With r²SCAN+rVV10 shifted to the HSE06 gap, we obtain for CsNa3Sr4Cl12 [Im-3] a refractive index extrapolated to infinite wavelength of 1.61, an ε_inf of 2.58, a 589 nm refractive index of 1.63, a Vd of 47, an energy at which direct absorption first reaches 1 per micrometre of 6.61 eV and a computed onset energy in excess of the band gap Eg of 0.06 eV.
With DFT (r2SCAN), we obtain for recoil-free γ-ray resonance absorption by iridium-193 in Nb4Ir5Al [P4/mmm] a site-averaged isomer shift δIS (rel. to Ir metal) of 0.86 mm/s.